* Zr2V4Al3N3 [C2/c]: r2SCAN elastic modulus c11 327 GPa, elastic modulus c12 51.7 GPa, elastic modulus c13 89.3 GPa, elastic modulus c22 320 GPa, elastic modulus c23 98.7 GPa, elastic modulus c33 322 GPa